First-principles data

compound & space group & system & functional & remark & result \\
\hline
InAu & P2$_{1}$/m & - & PET-OMat-S (machine-learned potential) & - & volume 21.8 Å³/atom \\
RuZr$_{5}$ & C2/m & Ti$_{Zr}$ (13-fold site), substituted fraction x = 1/30 & DFT-r2SCAN & - & substitution energy 0.24 eV \\
ScTi2Fe3 & P4/mmm & (101) surface, 11.2 Å film & optPBE-vdW & doubtful: it includes the strain energy of another functional's geometry & surface energy 2.45 J/m2 \\
Cu$_{3}$Ni & P4/mmm & Mn$_{Cu}$ (next to 8 Cu and 4 Ni), substituted fraction x = 1/24 & SevenNet-l3i5 (machine-learned potential) & - & substitution energy 0.28 eV \\